compound	space group	case	theory	result
TiVGe4	F222	(110)-oriented surface, film thickness 4.2 Å	r2SCAN	work function 4.5 eV
GeBi2Te4	R-3m	nanosheet, 2L	HSE06	ionization energy 5.1 eV